Mg4Cd8Zn3BeTe16 (space group I-4) by HSEsol → magnetic moment 0.00 μB per atom
Zr4CoNi (space group I422) by r²SCAN → density 7.33 g/cm³, energy above competing phases 32 meV/atom, cohesive energy 5.58 eV/atom, states at Fermi level 1.02 per eV per atom